Calculated properties

With HSE06 hybrid DFT, we obtain for an O vacancy with added F near the interface of amorphous SiO2 on amorphous InGaZnO4 (model 2) (2.3 Å into the amorphous InGaZnO4 from interface 1) (remark: one site in one model; the defect moves or rebonds away from this site; an unsure charge correction; a lower structure may be missing; not checked against measurements) a binding energy (positive if bound) relative to interstitial F 7.0 Å into the amorphous InGaZnO4 (Fermi level at the VBM of amorphous InGaZnO4) of 0.36 eV.